Q: What does r²SCAN + Boltzmann transport give for Al/Sc-terminated L12 Al3Sc(110) with a flat, clean surface (primitive surface cell) (remark: this method missed its lab check on pure metals)?
A: The non-specularity 1 − p of electron scattering (0 if specular) is 0.160, the direction-averaged (ρ − ρ_bulk)·d per surface of a thick film is 3.97 μΩ cm nm, the one surface's contribution to (ρ − ρ_0)d in a thick film with current along [001] is 4.22 μΩ cm nm, the one surface's contribution to (ρ − ρ_0)d in a thick film with current along [1-10] is 3.72 μΩ cm nm, the drift-momentum loss fraction 1 − p on electron scattering, as calculated before relaxation (specular = 0) is 0.176 and the thickness-normalized surface resistivity contribution, Δρ·t per surface, thick film, hypothetical perfectly diffuse surface is 24.74 μΩ cm nm.

Task: estimate the LAK + Boltzmann transport result for F-adsorbed hcp Ru(0001) surface with one F adatom per surface cell (slab cell with in-plane area A = 101 Å^2) (remark: the same calculation in r2SCAN missed its lab check).
Answer: non-specularity 1 − p of electron scattering (0 if specular) 0.154, thickness-normalized surface resistivity contribution, Δρ·t per surface, thick film 1.10 μΩ cm nm, diffuse surface scattering cross section per defect 12.0 Å² and increase in ρt over the clean surface, normalized to 1 defect per nm² 0.86 μΩ cm nm

Task: estimate the r²SCAN + Boltzmann transport result for CsCl-type IrAl(110) with 7.9 C atoms per nm², deposited at random and annealed (mean of 2 samples, 101 Å² surface cell) (remark: this method missed its lab check on pure metals; a wider cell would probably scatter more).
Answer: non-specularity 1 − p of electron scattering (0 if specular) 0.475, direction-averaged (ρ − ρ_bulk)·d per surface of a thick film 20.63 μΩ cm nm, one surface's contribution to (ρ − ρ_0)d in a thick film with current along [001] 14.08 μΩ cm nm and one surface's contribution to (ρ − ρ_0)d in a thick film with current along [1-10] 26.96 μΩ cm nm

Task: estimate the LAK + Boltzmann transport result for Si-terminated fluorite NiSi2(111) under a thin melt-quenched Al2O3 layer (50 added atoms per nm², averaged over 2 structures, slab cut so its surface layer lies 0.78 Å above the subsurface (Ni) layer, lateral cell area 151 Å²) (remark: the same calculation in r2SCAN missed its lab check on pure metals; a learned potential made the layer).
Answer: non-specularity 1 − p of electron scattering (0 if specular) 0.678 and thickness-normalized surface resistivity contribution, Δρ·t per surface, thick film 21.25 μΩ cm nm

Task: estimate the PBEsol with spin–orbit coupling + Boltzmann transport result for P21/m AuAl(010) with one adsorbed Cl atom per cell (160 Å² surface cell, cell with β = 92°) (remark: the same calculation in r2SCAN missed its lab check on pure metals; a wider cell would probably scatter more).
Answer: non-specularity 1 − p of electron scattering (0 if specular) 0.286, direction-averaged (ρ − ρ_bulk)·d per surface of a thick film 6.00 μΩ cm nm, one surface's contribution to (ρ − ρ_0)d in a thick film with current along [100] 8.16 μΩ cm nm, added resistivity times thickness per surface of a thick film (current perpendicular to [100]) 3.83 μΩ cm nm, diffuse surface scattering cross section per defect 10.1 Å² and increase in ρt over the clean surface, normalized to 1 defect per nm² 2.11 μΩ cm nm

Task: estimate the LAK + Boltzmann transport result for single O atom adsorbed on the fcc Cu(100) surface in each periodic cell (slab cell with in-plane area A = 102 Å^2) (remark: the same calculation in r2SCAN missed its lab check).
Answer: non-specularity 1 − p of electron scattering (0 if specular) 0.379, thickness-normalized surface resistivity contribution, Δρ·t per surface, thick film 4.33 μΩ cm nm, diffuse surface scattering cross section per defect 38.1 Å² and increase in ρt over the clean surface, normalized to 1 defect per nm² 4.34 μΩ cm nm

Q: What does PBEsol + Boltzmann transport give for fluorite PtAl2(110) roughened by a half-monolayer strip of its own atoms between two straight steps (step spacing ≈ 11.8 Å, surface cell area 99 Å²) (remark: the same calculation in r2SCAN missed its lab check on pure metals)?
A: The non-specularity 1 − p of electron scattering (0 if specular) is 0.610, the direction-averaged (ρ − ρ_bulk)·d per surface of a thick film is 8.84 μΩ cm nm, the (ρ − ρ_bulk)·t per surface of a thick film (current along [1-10], ∥ steps) is 5.99 μΩ cm nm and the thickness times the resistivity added by one surface of a thick film, for current crossing the steps along [001] is 11.71 μΩ cm nm.

Q: What does PBEsol + Boltzmann transport give for Al-terminated CsCl-type RuAl(100) roughened by 0.5 monolayer of its own atoms on random lattice sites (2-sample average, 142 Å² lateral cell) (remark: the same calculation in r2SCAN missed its lab check on pure metals; a wider cell would probably scatter more)?
A: The non-specularity 1 − p of electron scattering (0 if specular) is 0.462 and the thickness-normalized surface resistivity contribution, Δρ·t per surface, thick film is 3.91 μΩ cm nm.